When the gas-phase dissociative electron attachment e⁻ + ZnCpMe → ZnCp + CH3⁻ is calculated with PBE0-D3(BJ)//ωB97X-D3(BJ) (remark: not checked against measurements), the reaction threshold energy from thermochemistry at 0 K is 3.04 eV.
We ran ωB97M-V/SMD//B3LYP-D4 with 12 explicit outer waters on C2H3N3(aq) (singlet, protonated at ring N; ligand, in any protonation state: 1,2,3-triazole) and found that its ⟨Σq_IAO⟩ of the outer waters is -0.08 e.
When a surface Mo atom (bonded to 2 O and 10 Mo, and to O of the adsorbate; 1.1 Å below the adsorbate-free surface's top heavy atom) beside the adsorbed product of the step MeOH → OMe* + H* (MeOH dissociates at a bond to H) on (110) surface of molybdenum with a 2×1 superstructure of oxygen in threefold hollows at half-monolayer coverage (coverage 0.89 × 10¹⁴ cm⁻²) is calculated with r²SCAN ΔSCF on r²SCAN+rVV10 geometries (remark: the product may have lower forms), the Mo 3d5/2 XPS peak position on a Fermi-referenced binding-energy scale calibrated with one measured line is 228.41 eV, the Mo 3d5/2 BE shift from the substrate signal is 0.51 eV, the initial-state term of ΔEB(Mo 3d5/2) relative to the substrate line is 0.64 eV and the core-hole screening contribution to the Mo 3d5/2 BE shift relative to the substrate signal is -0.13 eV.
When an O atom (bonded to 1 In and 2 Ga; 3.64 Å from the defect) at an O vacancy (charge +2; the missing O was bonded to 1 In, 2 Ga and 1 Zn; nearest metals Ga at 2.3 Å, In at 2.4 Å, Ga at 2.5 Å, Ga at 2.8 Å and Zn at 2.9 Å) in InGaZnO4 with an amorphous structure is calculated with HSE06 on r²SCAN geometries (remark: such values missed their lab check; a learned potential made the glass), the ¹⁷O QCC (C_Q) is 5.29 MHz.
When the decomposition of chemisorbed or physisorbed CHNH2 to surface-bound CNH2 and H on Al/Rh-terminated RhAl(110) is calculated with r²SCAN+rVV10//rev-vdW-DF2 (remark: not checked against measurements), the reaction energy E_rxn, non-interacting separate adsorbates is -0.28 eV.
We ran r2SCAN meta-GGA on an O atom (bonded to 2 In and 2 Zn; 2.96 Å from the defect) at an O vacancy holding two H (charge 0; as two H on metals; the missing O was bonded to 1 In, 1 Ga and 2 Zn; nearest metals Ga at 1.9 Å, Zn at 2.1 Å, Zn at 2.1 Å, In at 2.4 Å and Zn at 3.3 Å) in amorphous In-Ga-Zn oxide (In:Ga:Zn = 2:1:3) (remark: such values missed their lab check; a learned potential made the glass) and found that its ¹⁷O QCC (C_Q) is 5.58 MHz and its EFG asymmetry parameter η is 0.14.
We ran rev-vdW-DF2//r²SCAN+rVV10 on the reaction [C4H7O]* + Mo(NtBu)2(NMe2)2 → NMe2* + [C4H7O]Mo(NtBu)2(NMe2)* (Mo(NtBu)2(NMe2)2 = bis(tert-butylimido)bis(dimethylamido)molybdenum) at a full inhibitor layer of butanal (bound by butanal → C4H7O* + ½ H2; 5.6 per nm²) on pristine TiN(100) (1.78 nm² supercell) (remark: not checked against measurements; from a constrained structure, not a true saddle; its electronic state is in doubt) and found that its activation barrier from the adsorbed state is 6.28 eV.
When Ta substituting for one Al atom at a depth of 4.0 Å in Al-terminated Al3Ti(110) is calculated with RPBE on rescaled rev-vdW-DF2 geometries (remark: the same calculation in rev-vdW-DF2 missed its lab check on pure metals), the E_f(Ta_Al) with respect to solid Ta and Al is 0.59 eV.
When a surface Ir atom (bonded to 9 Ir, and to Br of the adsorbate; level with the adsorbate-free surface's top heavy atom; one of 3 alike) beside adsorbed atomic Br on clean Ir(111) (coverage 0.98 × 10¹⁴ cm⁻²) is calculated with RPBE ΔSCF on r²SCAN+rVV10 geometries, the Ir 4f7/2 XPS peak position on a Fermi-referenced binding-energy scale calibrated with one measured line is 60.45 eV and the Ir 4f7/2 BE shift from the substrate signal is -0.35 eV.
When the bond scission of adsorbed CCH2CH2CCCH2CHC that gives CCH2CH2CCCHCHC* and H* on ruthenium (0001) is calculated with rev-vdW-DF2 (remark: not checked against measurements), the reaction energy E_rxn, non-interacting separate adsorbates is -0.16 eV.
When the gas-phase reaction SiH2 → SiH + H is calculated with PBE0-D3(BJ), the r(Si-H), leaving ligand, reactant geometry is 1.525 angstrom, the sum of Wiberg-Mayer bond orders to the leaving ligand is 0.98, the relaxed force constant (1/compliance constant) of the scissile bond is 239 N/m, the Bader charge of the leaving ligand in the reactant is -0.68 e and the vertical electronic dissociation energy (unrelaxed fragments) is 318 kJ mol⁻¹.
When an N atom (in C9H17HfN2O3; bonded to 2 C and Hf; accepting an H bond from O; one of 2 alike) of the adsorbed product of the step O-Hf(C5H5)(NMe2)2* + O3 → O-Hf(C5H5)(NMe2)(NMeCH2-OOOH)* (earlier: HfCp(NMe2)3 binds at O-H and loses NMe2 as HNMe2) on α-cristobalite SiO2(101) with 4.9 single silanols per nm² (coverage 0.61 per nm²) is calculated with HSE06 ΔSCF on r²SCAN+rVV10 geometries (remark: not checked against measurements; the product may have lower forms), the N 1s core-level shift relative to N bonded to 2 C and one Hf in gas-phase CpHf(NMe2)3 is 0.75 eV.
When the reaction C5H7O2* + H* → Hacac at a full inhibitor layer of acetylacetone (enol) (bound by Hacac + OH* → C5H7O2* + H2O; 3.0 per nm²) on hydroxylated monoclinic ZrO2(-111), with 4.5 bridging OH per nm² (1.33 nm² cell) is calculated with transition-state theory on ωB97M-V//r²SCAN+rVV10 (remark: r2SCAN+rVV10 missed its lab check on layers' densities and losses; a higher saddle may lie on the way; from a constrained structure, not a true saddle; with estimated vibrations), the Arrhenius activation energy in the forward direction at 250 °C is 3.09 eV and the log10 of the forward rate coefficient in s⁻¹ at 250 °C is -16.3.
We ran PBEsol ΔSCF on HSE06 geometries on a Si atom (bonded to 1 O at 1.66 Å and 3 Si at 2.28 to 2.54 Å; 1.3 Å from the defect's centre; 0.9 Å into the Si from the interface) at an O vacancy (charge 0; 0.4 Å into the Si from the interface) in a stack of SiO2 on (001)-oriented Si with 1.5% compressive biaxial strain applied (remark: atoms' shifts narrowly missed their lab check; one small model of the interface; the frozen core made Si's shifts 12% too large in test molecules) and found that its Si 2p core-level shift relative to the mean binding energy inside defect-free Si is 0.77 eV, its initial-state contribution to the Si 2p core-level shift relative to the mean line position inside the defect-free Si is 0.53 eV and its screening contribution to the Si 2p binding-energy shift with respect to the average inside the silicon without the defect is 0.24 eV.
When an antiparallel bilayer of WSe2 in AbA BaB stacking (stacking listed bottom to top, anions in uppercase) is calculated with r²SCAN+rVV10, the interlayer distance between facing atomic planes is 3.266 angstrom, the interlayer shear mode frequency in the rigid-layer approximation is 14.9 cm⁻¹ and the rigid-layer breathing mode frequency is 25.9 cm⁻¹.
We ran rev-vdW-DF2 on solid Pr(C5HMe4)3 (C5HMe4 has SMILES Cc1c(C)c(C)[cH-]c1C) (molecular crystal, space group R-3, Z = 2 in the primitive cell) (remark: this method missed its lab check on differences between like compounds) and found that its zero-point energy difference (gas − solid) is -3.6 kJ mol⁻¹.
We ran r²SCAN+rVV10 on the tetragonal (P42/nmc) phase of ZrO2 doped with Ba on 3.12% of cation sites, with 1.56% of the O sites vacant for charge compensation (in-plane lattice fixed to the polar phase's (001) plane at -2% biaxial strain, most stable orientation of this phase, one Zr31BaO63 special quasirandom structure) (remark: not checked against measurements) and found that its mean high-frequency relative permittivity is 5.06.
We ran optB88-vdW//rev-vdW-DF2 on the BO(a) → B(a) + O(a) dissociation step on the Al/Ir-terminated IrAl(110) facet (remark: not checked against measurements) and found that its reaction energy E_rxn, non-interacting separate adsorbates is 1.00 eV.
We ran r²SCAN+rVV10//rev-vdW-DF2 on the reaction Al(CH3)Cl2* → AlCl2* + CH3* on Al-terminated Al3Ta(110) (remark: the same calculation in rev-vdW-DF2 missed its lab check; the saddle has no imaginary mode on a rigid slab) and found that its transition-state energy relative to the adsorbed reactant is 0.85 eV and its TS energy vs. gas-phase reactant is -1.29 eV.
When TaH2 (Fm-3m) (r2SCAN structure) is calculated with r²SCAN + Boltzmann transport with a constant mean free path (remark: this method missed its lab check), the apparent carrier conc. n_Hall at 295 K (from magnitude of avg. RH) is 3.65 ×10²² cm⁻³ and the Hall mobility per nm of mean free path at 295 K is 2.33 cm2/V·s.
We ran r2SCAN meta-GGA on an O atom (bonded to 2 In and 2 Ga; 2.48 Å from the defect) at an O vacancy (charge +2; the missing O was bonded to 1 In and 2 Ga; nearest metals Ga at 2.3 Å, Ga at 2.3 Å, Ga at 2.6 Å, Ga at 2.8 Å and In at 3.1 Å) in amorphous InGaO_x (In/Ga = 1/1) (remark: not checked against measurements; a learned potential made the glass; without the cell's charged background, about 0.2 eV higher per unit of positive charge; with the core hole its sign may differ) and found that its O 1s binding energy shift in the initial-state approximation, relative to the O mean in the pristine film is 0.43 eV and its O 1s binding energy shift in the initial-state approximation, relative to the same atom without the defect is 0.42 eV.
We ran DFT (PBEsol) on h-BN-like Al0.83Sc0.17N with 12.5% Lu substitution on the cation sublattice, layers constrained to be planar (relaxed lattice parameters and positions (zero stress), one Al34Sc8Lu6N48 SQS, no configurational averaging) (remark: not checked against measurements) and found that its energy relative to the wurtzite phase is 86.3 meV per formula unit.
We ran a mean-field microkinetic model on rev-vdW-DF2 (worse than guessing on published processes) on thermal ALD of RuSi on Ru/Si-terminated CsCl-type RuSi(110) from RuH2(PF3)4, then SiCl4, then H2 (doses: 10 Pa for 2 s then 100 Pa for 10 s then 100 Pa for 10 s, with 5 s purges) (remark: this model missed its lab check; growth from the precursor alone may be false; self-limited growth, off the film's composition, with solid RuP favoured; not yet steady) and found that its net Ru growth per cycle at 100 °C is 1.1 atoms/nm² and its net Si growth per cycle at 100 °C is 0.062 atoms/nm².
We ran optB88-vdW//r²SCAN+rVV10 on the reaction Cl* + SiMe3(NMe2) → NMe2* + SiMe3Cl (SiMe3(NMe2) = (dimethylamino)trimethylsilane) on β-phase Si3N4 (0001) facet with areal densities [Cl] = 6.0 nm⁻² and [NH] = 6.0 nm⁻² (1.50 nm² supercell) (remark: not checked against measurements) and found that its E(adsorbed products) − E(separated reactants) is -0.65 eV, its overall reaction energy, separated reactants to separated products is -0.22 eV and its E_des of the gaseous product is 0.43 eV.
When Ge on Al's site in wurtzite AlN (P63mc) (charge 0, spin 1/2, about Cs symmetry, nucleus: Al with 4 N at 1.89 to 1.90 Å, 5.2 Å from the atom with the most spin) is calculated with HSE06 hybrid DFT (remark: this charge is never the stable one; rough, as it's sensitive to the k-mesh; the isotropic part lacks core polarization), the smallest-magnitude principal value of the ²⁷Al hyperfine tensor is 8.33 MHz, the principal ²⁷Al hyperfine coupling of second-largest magnitude is 8.61 MHz and the principal ²⁷Al hyperfine coupling of largest magnitude is 9.24 MHz.
When Nb (Im-3m) (in shear on (123) along [11-1], other stresses relaxed) is calculated with r2SCAN meta-GGA (remark: this method missed its lab check; the structure may change to another form before the highest stress), the theoretical shear strength at the first true-stress peak is 9.01 GPa and the theoretical strength as a fraction of the shear modulus (τth/μ) is 0.373.
When gaseous VOCl (name: chlorooxovanadium) is calculated with r²SCAN-D4//ωB97X-D3(BJ) (remark: not checked against measurements; an electronic state is unsure), the first adiabatic ionization energy is 8.43 eV.
When the initial uptake of tetrakis(dimethylamido)molybdenum after the inhibitor bis(dimethylamino)dimethylsilane (100 Pa; a layer with a one-molecule gap in each cell wherever it stays) on bare Mo(110) versus amorphous Si3N4 with surface densities of 4.3 nm⁻² NH2 and 4.3 nm⁻² NH (P_prec = 10 Pa) is calculated with transition-state theory on optB88-vdW//r²SCAN+rVV10 (no better than guessing on published processes) (remark: r2SCAN+rVV10 missed its lab check on sticking probabilities; first steps on ideal surfaces, not a film's selectivity; one patch of a glass that a learned potential made; the limits are for a further step that takes 1 s or no time; the reference surface relaxed to a lower form; the slab has a lower form; this approach missed its lab check on selectivity; uptake on Mo(110) is rough), the lower limit of log10 r_uptake(Mo(110)) − log10 r_uptake(Si3N4) at 250 °C is 1.6, the lower limit of log10 r_uptake(Mo(110)) − log10 r_uptake(Si3N4) at 350 °C is -1.0, the orders of magnitude by which uptake on Mo(110) is faster than on Si3N4 at 250 °C, upper limit is 4.2 and the orders of magnitude by which uptake on Mo(110) is faster than on Si3N4 at 350 °C, upper limit is 4.6.
We ran ωB97M-V//ωB97X-D3(BJ) on gaseous Fe(OAc)2⁺ (cation of: bis(acetato)iron) and found that its spin multiplicity of the ground state is 6.
When a Ge dangling bond backed by two Si and one Ge near the interface of SiO2 on relaxed Si0.25Ge0.75(001) (0.9 Å into the Si0.25Ge0.75 from interface 1, total charge +1, reaction: Ge-H + H in a bond of the channel → bare Ge + H2) is calculated with r²SCAN + harmonic transition-state theory (remark: one path at one site in one model; only H's modes are counted; no tunnelling; the same calculation in HSE06 missed its lab check), the forward kinetic isotope effect, kH/kD, at 125 °C is 3.1, the forward kinetic isotope effect, kH/kD, at 400 °C is 2.0, the hydrogen-to-deuterium isotope effect on the backward reaction rate at 125 °C is 4.1 and the hydrogen-to-deuterium isotope effect on the backward reaction rate at 400 °C is 2.7.
We ran r²SCAN+rVV10 on C2H4 on Si(100)-(2×1) with each dimer atom capped by a single H (molecular adsorption, coverage 0.85 nm⁻²) (remark: not checked against measurements; at best metastable, as a reacted form is lower in r2SCAN+rVV10) and found that its ΔE_ads (negative means binding) is -0.15 eV.
We ran HSE06-D3(BJ) on r²SCAN+rVV10 geometries on one Cl atom on free-standing pristine monolayer 1H-WS2 (remark: barely checked against measurements) and found that its BE at the most stable site (vs. gas-phase atom, positive if bound) is 0.77 eV and its energy relative to ½ Cl2 (at its deepest site) is 0.55 eV.